Si, substitutional gold impurity next to the vanadium interstitial, charge 0, spin 1, about C3v symmetry, nucleus: Si with 4 Si at 2.36 to 2.42 Å and 1 V at 2.74 Å, 2.74 Å from the atom with the most spin, mean of 3 alike
functional: r2SCAN on HSE06 geometries
remark: the isotropic part lacks core polarization
isotropic ²⁹Si hyperfine coupling a: 2.51 MHz
axial ²⁹Si hyperfine coupling b (A∥ = a + 2b): -4.82 MHz

3C-SiC, iron-on-silicon substitution, 3C polytype, charge -1, spin 5/2, about Td symmetry, nucleus: Si with 4 C at 1.85 to 1.89 Å, 3.08 Å from the atom with the most spin, mean of 12 alike
functional: PBEsol on HSE06 geometries
remark: the isotropic part lacks core polarization
isotropic ²⁹Si hyperfine coupling a: -5.07 MHz
axial ²⁹Si hyperfine coupling b (A∥ = a + 2b): -0.59 MHz

low quartz (SiO2), rhenium-on-silicon substitution, charge 0, spin 1/2, about C2 symmetry, nucleus: Si with 4 O at 1.60 to 1.63 Å, 3.13 Å from the atom with the most spin, mean of 2 alike
functional: HSE06
remark: the isotropic part lacks core polarization
isotropic ²⁹Si hyperfine coupling a: -3.86 MHz
axial ²⁹Si hyperfine coupling b (A∥ = a + 2b): -0.82 MHz

zinc-blende SiGe, zinc-on-silicon substitution, an ordered alloy, charge 0, spin 1, about C3v symmetry, nucleus: Si with 4 Ge at 2.40 Å, 6.04 Å from the atom with the most spin, mean of 6 alike
functional: PBEsol on HSE06 geometries
remark: probably depends on the cell's size; the isotropic part lacks core polarization
isotropic ²⁹Si hyperfine coupling a: -1.42 MHz
axial ²⁹Si hyperfine coupling b (A∥ = a + 2b): -0.94 MHz